Q: What does r2SCAN+rVV10 give for Si0.5Ge0.5(100)-(2×1) with one H per dimer atom, at an adsorbed HF amount of 4.9 nm⁻² (surface area of 1.23 nm² per cell) (remark: a rebuilt layer, which a real surface needn't reach; from a provisional projection; one random arrangement of the alloy)?
A: The mean ICOHP before surface modification of the Si–Ge and Si–Si backbonds that stay unbroken (surface Si that binds 1 of the added H atoms) is -5.45 eV and the average ICOHP of intact back bonds to Ge and Si after modification, for surface Si bonded to 1 added H is -5.56 eV.